{"compound": "oxygen vacancy near the a-ZrO2/a-Al2O3 interface", "system": "4.1 Å into the amorphous ZrO2 from interface 2, at a site bonded to 3 Zr", "method": "HSE", "remark": "one site in one model; a metastable level; the glass itself may hold the carrier; not converged with the cell's size; this method missed its lab check", "vertical transition level relative to the a-ZrO2 valence band maximum, q = +1 → 0 [eV]": 5.04, "E_relax after vertical transition (+1 → 0) [eV]": 0.75, "vertical transition level relative to the a-ZrO2 valence band maximum, q = 0 → +1 [eV]": 3.45, "E_relax after vertical transition (0 → +1) [eV]": 0.84, "total mass-weighted displacement, +1/0 [amu^½ Å]": 2.8}